Computed values

The reaction O-H* + Hf(NEtMe)4 → O-Hf(NEtMe)3* + HNEtMe (Hf(NEtMe)4 = tetrakis(ethylmethylamido)hafnium) on methylated amorphous SiO2 (a model of SiOCH), with 2.8 Si-CH3 and 1.4 OH per nm² (1.45 nm² cell, gas at 10 Pa) was studied in transition-state theory on optB88-vdW//r²SCAN+rVV10 (remark: not checked against measurements; an upper limit; one patch of a glass that a learned potential made; the slab may have a lower form), where its Arrhenius activation energy of desorption of the gaseous product (250 °C) equals 1.05 eV and its log10 of the rate constant of desorption of the gaseous product in s⁻¹ (250 °C) equals 7.4.
The reaction OH* + BuNH2 → C4H10N* + H2O (BuNH2 = butylamine) on amorphous HfO2 with 6.7 OH per nm² (1.19 nm² cell, gas at 10 Pa) was studied in transition-state theory on optB88-vdW//r²SCAN+rVV10 (remark: not checked against measurements; one patch of a glass that a learned potential made), where its Arrhenius activation energy of desorption of the gaseous product (250 °C) equals 0.80 eV and its log10 of the rate constant of desorption of the gaseous product in s⁻¹ (250 °C) equals 9.1.
The reaction N-H* + HfCp2Cl2 → N-Hf(C5H5)2Cl* + HCl (HfCp2Cl2 = dichlorobis(cyclopentadienyl)hafnium) on a-Si3N4 with an areal density of 4.3 per nm² for NH2 and 4.3 per nm² for NH (1.16 nm² cell, gas at 10 Pa) was studied in transition-state theory on r²SCAN+rVV10 (remark: not checked against measurements; its edge-sharing tetrahedra may be unusually reactive; one patch of a glass that a learned potential made; the adsorbed by-product has given its proton to another atom; the slab has a lower form), where its Arrhenius activation energy of desorption of the gaseous product (250 °C) equals 1.16 eV, its log10 of the prefactor of desorption of the gaseous product in s⁻¹ (250 °C) equals 16.6 and its log10 of the rate constant of desorption of the gaseous product in s⁻¹ (250 °C) equals 5.4.
The reaction OH* + iPrOH → OiPr* + H2O (iPrOH = isopropanol) on a-Al2O3 with a surface OH coverage of 7.2 per nm² (1.11 nm² cell, gas at 10 Pa) was studied in transition-state theory on r²SCAN+rVV10 (remark: not checked against measurements; one patch of a glass that a learned potential made; the slab has a lower form), where its Arrhenius activation energy of desorption of the gaseous product (250 °C) equals 0.50 eV, its log10 of the prefactor of desorption of the gaseous product in s⁻¹ (250 °C) equals 16.1 and its log10 of the rate constant of desorption of the gaseous product in s⁻¹ (250 °C) equals 11.2.